Calculated properties

EAM (force field) gives Ta5Mo [Cmmm] a bulk modulus of 202 GPa.

EAM (force field) gives Pt<sub>2</sub>Ag<sub>5</sub> [C2/m, #12] a lowest optical phonon at the zone centre (negative if imaginary) of 78.56 cm⁻¹.

PBEsol+DMFT predicts that Heusler Co<sub>2</sub>FeSi has a largest lasting moment of a d shell in the paramagnet of 2.518 μB and a largest instantaneous moment of a d shell of 2.724 μB.

PBEsol gives IrPt<sub>2</sub>Al<sub>2</sub> [P-3m1, #164] a density of states within about 0.2 eV of the Fermi level of 0.241 states/eV per atom, a shear modulus (Hill average) of 84.85 GPa, a Young's modulus (Hill average) of 223.4 GPa, an elastic constant C11 of 327.8 GPa, an elastic constant C12 of 153.9 GPa and an elastic constant C13 of 136.2 GPa.

B3PW91 gives LaYSc2Ge2O10 [C2] (remark: doubtful: it includes the strain energy of another functional's geometry) an energy of mixing from LaScGeO5 and YScGeO5 in the C2/c structure of 0.444 meV/atom.

PBEsol gives Na<sub>4</sub>ZnAs<sub>2</sub> [R-3m, #166] (-1.6% equibiaxial strain in (0001)) a lowest optical phonon at the zone centre (negative if imaginary) of 37.75 cm⁻¹.

In experiments on unstrained Mg2SiO4 (forsterite, Pnma), the static permittivity is 6.2 (at 1 MHz). PBEsol gives Mg<sub>2</sub>SiO<sub>4</sub> [P-3m1, #164] (+2% equibiaxial strain in (0001)) a static dielectric constant of 9.2.

HSE06 predicts that Ag2SnGeBr6 [R3] has a volume of 33.7 Å³/atom.

PBEsol+D3 gives CsRbKBi [F-43m] an electron effective mass of 0.08 m_e.

PBEsol gives ScZrRhCu [F-43m, #216] (under 12 GPa pressure) a volume of 15.6 Å³/atom.

r2SCAN+D3(BJ)-ATM predicts that Al2PSb [Pmc21] (+1.2% uniaxial strain along [001]) has a volume of 24.5 Å³/atom.

PBEsol predicts that Au<sub>2</sub>AsPSe<sub>8</sub> [C2, #5] (remark: doubtful) has a mean electronic relative permittivity of 14.41 and a long-wavelength refractive index (mean over directions) of 3.796.